Calculated properties

- Hf11Ru [Immm], -3.6% biaxial strain in the (010) plane: PBEsol density of states within about 0.4 eV of the Fermi level 1.074 states/eV per atom, energy relative to the unstrained cell 16.35 meV/atom, mean in-plane stress, positive in tension -3.376 GPa
- orthorhombic Nb₅Ir₇ [Pmm2, no. 25], +3.6% biaxial strain in the (001) plane, other dimensions held: MS-PBEl density of states within about 0.4 eV of the Fermi level 0.866 states/eV per atom
- Fe3CuPtNi7 [Pmmm]: PBEsol density of states within about 0.4 eV of the Fermi level 0.901 states/eV per atom, spin polarisation near the Fermi level -60.47 %, shear modulus (Hill average) 100.8 GPa, Young's modulus (Hill average) 262.6 GPa, largest spin moment on one atom 2.941 μB, Poisson's ratio (Hill average) 0.303
- orthorhombic AgCu₂GaS₄ [Pmn2₁, no. 31], -3% uniaxial strain along [001]: LDA (VWN) density of states within about 0.4 eV of the Fermi level 0.678 states/eV per atom
- orthorhombic Bi₂SbS₄ [Imma, no. 74], +2% uniaxial strain along [100], other dimensions held: r2SCAN density of states within about 0.4 eV of the Fermi level 0.331 states/eV per atom
- W3NbSe8 [P-6m2]: r2SCAN-L density of states within about 0.4 eV of the Fermi level 0.239 states/eV per atom
- trigonal TaW₃SSe₇ [P3m1, no. 156]: LDA density of states within about 0.4 eV of the Fermi level 0.201 states/eV per atom
- orthorhombic Fe₅Ni₆Ge [Immm, no. 71]: r2SCAN density of states within about 0.4 eV of the Fermi level 0.604 states/eV per atom, spin polarisation near the Fermi level -48.11 %, largest spin moment on one atom 2.984 μB
- orthorhombic Ta₆NbWC₄N₄ [Fmm2, no. 42]: r2SCAN+SOC density of states within about 0.4 eV of the Fermi level 0.422 states/eV per atom
- monoclinic TaNb₃Pt₄Si₄ [Pm, no. 6]: r2SCAN density of states within about 0.4 eV of the Fermi level 0.515 states/eV per atom
- monoclinic HfZrVTe₆ [Cm, no. 8], no spin: r2SCAN+D3(BJ) density of states within about 0.4 eV of the Fermi level 0.664 states/eV per atom, energy relative to the ferromagnetic start 498.2 meV per V atom
- tetragonal CrRhPtPd [P4mm, no. 99], -1.5% biaxial strain in the (100) plane: r2SCAN density of states within about 0.4 eV of the Fermi level 0.814 states/eV per atom, largest spin moment on one atom 2.719 μB, energy relative to the unstrained cell 9.113 meV/atom, mean in-plane stress, positive in tension -6.902 GPa
- trigonal Sc₃UCo₆Ge₂ [P3m1, no. 156]: PBEsol density of states within about 0.4 eV of the Fermi level 1.115 states/eV per atom
- trigonal ordered Zr₀.₂Ti₀.₈Se₂ [P3̄m1, no. 164]: rev-vdW-DF2 density of states within about 0.4 eV of the Fermi level 0.384 states/eV per atom
- rhombohedral Sn₇S₂SeTe₄ [R3m, no. 160], on the lattice of Ge7S2SeTe4: r2SCAN density of states within about 0.4 eV of the Fermi level 0.171 states/eV per atom
- Al4B2P5Sb [P3m1]: M06-SX (remark: doubtful) density of states within about 0.4 eV of the Fermi level 0.070 states/eV per atom